First-principles data

Formula	Space group	System	Method	Result
cesium rubidium hydride (CsRbH2)	R-3m	(11-20) surface, 6.4 Å slab	PBE+D4	EA 1.09 eV
Ge2Sn	P-3m1	(11-20) surface, d_slab = 6.3 Å, hydrogen termination	PBEsol	E_vac − E_VBM 4.63 eV